DFT results

initially bare amorphous HfO₂, with O replaced by 2 Cl at 7.5 per nm², recoil ejection of HfCl3 from the surface, kick along the outward normal to the group HfCl3 as a whole, which has 3 Hf-Cl bonds to the surface and whose Hf lies 1.39 Å below the highest atom, 1.19 nm² cell at 0 K
functional: DFT (r2SCAN)
remark: not checked against measurements; a learned potential made the glass
unrelaxed removal energy of neutral HfCl₃ (all atoms fixed): 6.43 eV

Si(110), with one H on each top Si atom, then modified (added HCl: 4.8 per nm²), recoil ejection of Cl from the surface, kick along the outward normal to the Cl atom, which has 1 Cl-Si bond to the surface and is outermost, 1.25 nm² cell at 0 K
functional: DFT (r2SCAN)
remark: this method missed its lab check on differences between elements' cohesive energies
frozen-geometry removal energy E_rem of neutral Cl: 4.49 eV

initially bare Al(110), then modified (added F: 4.4 per nm²), recoil ejection of AlF2 from the surface, kick along the outward normal to the group AlF2 as a whole, which has 2 Al-F bonds to the surface and whose Al lies 1.43 Å below the highest atom, 0.90 nm² cell at 0 K
functional: DFT (r2SCAN)
remark: this method missed its lab check on differences between elements' cohesive energies
unrelaxed removal energy of neutral AlF₂ (all atoms fixed): 4.45 eV

initially bare monoclinic ZrO2(-111), then modified (O replaced by 2 F: 3.0 per nm²), recoil ejection of Zr from the surface, kick along the outward normal to the Zr atom, which has 4 Zr-O and 3 Zr-F bonds to the surface and lies 1.76 Å below the highest atom, 1.33 nm² cell at 0 K
functional: PBEsol on r²SCAN geometries
remark: not checked against measurements; the free atom's calculated spin isn't the real one's
frozen-geometry removal energy E_rem of neutral Zr: 25.31 eV

initially adsorbate-free W(110) slab with Cl added at an areal density of 14.2 nm⁻², recoil ejection of Cl from the surface, kick along the outward normal to the Cl atom, which has 1 Cl-W bond to the surface and is outermost, 0.85 nm² cell at 0 K
functional: DFT (r2SCAN)
remark: this method missed its lab check on differences between elements' cohesive energies
frozen-geometry removal energy E_rem of neutral Cl: 4.00 eV

initially bare Cu(110), then modified (added N: 16.7 per nm²), recoil ejection of N from the surface, kick along the outward normal to the N atom, which has 4 N-Cu bonds to the surface and lies 0.05 Å below the highest atom, 0.72 nm² cell at 0 K
functional: DFT (r2SCAN)
remark: this method missed its lab check on differences between elements' cohesive energies
frozen-geometry removal energy E_rem of neutral N: 5.63 eV

initially bare Mo(100), then modified (added N: 15.2 per nm²), recoil ejection of MoN from the surface, kick along the outward normal to the group MoN as a whole with ligands that it shared with its neighbours, which has 8 Mo-Mo, 3 Mo-N and 2 N-Mo bonds to the surface and whose Mo lies 1.07 Å below the highest atom, 0.79 nm² cell at 0 K
functional: PBEsol on r²SCAN geometries
remark: the same calculation in r2SCAN missed its lab check on differences between elements' cohesive energies
unrelaxed removal energy of neutral MoN (all atoms fixed): 11.17 eV

rearranged form of amorphous Al2O3 with OH, then modified (OH replaced by Cl: 5.4 per nm²), recoil ejection of AlCl from the surface, kick along the outward normal to the group fragment of 1 Al and 1 Cl as a whole with ligands that it shared with its neighbours, which has 3 Al-O and 1 Cl-Al bonds to the surface and whose Al lies 3.80 Å below the highest atom, 1.11 nm² cell at 0 K
functional: r²SCAN+rVV10 on r²SCAN geometries
remark: not checked against measurements; a learned potential made the glass
frozen-atom removal energy (to take neutral fragment of 1 Al and 1 Cl far away with every atom frozen): 12.59 eV

O-doped ML MoS₂, 0.7 nm⁻² of O on S sites, recoil ejection of Mo from the surface, kick along the outward normal to the Mo atom, which has 5 Mo-S and 1 Mo-O bonds to the surface and lies 1.63 Å below the highest atom, 1.40 nm² cell at 0 K
functional: r²SCAN+rVV10 on r²SCAN geometries
remark: not checked against measurements
frozen-geometry removal energy E_rem of neutral Mo: 14.10 eV

fluorinated bixbyite Y2O3(111), with 3.1 bridging F per nm², recoil ejection of O from the surface, kick along the outward normal to the O atom, which has 3 O-Y bonds to the surface and lies 0.55 Å below the highest atom, 1.94 nm² cell at 0 K
functional: RPBE on r²SCAN geometries
remark: not checked against measurements
frozen-geometry removal energy E_rem of neutral O: 9.11 eV

H-capped Si₀.₅Ge₀.₅(100)-(2×1) surface (one H per dimer atom) in which 6.5 H per nm² have been exchanged for Cl, recoil ejection of GeCl from the surface, kick along the outward normal to the group GeCl as a whole, which has 2 Ge-Ge and 1 Ge-Si bonds to the surface and whose Ge lies 2.05 Å below the highest atom, 1.22 nm² cell at 0 K
functional: PBEsol on r²SCAN geometries
remark: not checked against measurements
unrelaxed removal energy of neutral GeCl (all atoms fixed): 5.00 eV

non-crystalline InGaZnO₄ with OH, rearranged, then with added HCl at an areal density of 5.2 nm⁻², recoil ejection of H2O from the surface, kick along the outward normal to the group H2O as a whole, which has no covalent bonds to the surface and whose O lies 1.08 Å below the highest atom, 1.16 nm² cell at 0 K
functional: r²SCAN+rVV10 on r²SCAN geometries
remark: not checked against measurements; a learned potential made the glass
unrelaxed removal energy of neutral H₂O (all atoms fixed): 1.31 eV